crystal & symmetry & system & functional & remark & ΔEf [eV/atom] \\
\hline
La6Co2Mn & P-31m & - & SevenNet-0 (machine-learned potential) & - & 0.09 \\
LaTiNi2Ge2 & P-3m1 & - & RPA@r2SCAN & - & -0.73 \\
LuScNi2Ga4 & Amm2 & - & DFT-HSE06 & doubtful: it includes the strain energy of another functional's geometry & -0.70 \\
NaLi2Y3S6 & C2/m & - & DFT (LDA) & doubtful: it includes the strain energy of another functional's geometry & -1.98 \\
ZnGeO3 & R32 & - & DFT-r2SCAN & - & -1.70 \\
BeCd3S4 & P-43m & - & DFT-HSE06 & doubtful: it includes the strain energy of another functional's geometry & -0.80 \\
MnCo4Al2In & Pmmm & - & r2SCAN+rVV10 & doubtful: it includes the strain energy of another functional's geometry & -0.23 \\
FeMnNi3 & Imm2 & - & PET-OMat-S (machine-learned potential) & - & -0.04 \\
Fe2Co4Pd & R3m & - & TM & doubtful: it includes the strain energy of another functional's geometry & 0.10 \\
Nb3TiSi2Sn2 & P-3m1 & ordering with P-3m1 symmetry, 20% of pairs unlike & SCAN & doubtful: it includes the strain energy of another functional's geometry & -0.29 \\
Ag2CdSiSTe3 & Cm & ordering with Cm symmetry, 50% of pairs unlike & DFT-HSE06 & - & -0.33 \\
Y5Mo2O12 & C2/m & - & BEEF-vdW & doubtful: it includes the strain energy of another functional's geometry & -3.16 \\
Hf4GaC3 & P6_3/mmc & - & DFT-PBEsol & - & -0.95 \\
K2MnSe2 & Ibam & - & r2SCAN+rVV10 & not the ground state; doubtful: it includes the strain energy of another functional's geometry & -1.26 \\
Pt4CoCu5 & C2/m & - & BEEF-vdW & - & -0.09 \\
AuCu7 & Fm-3m & - & WC & - & 0.02 \\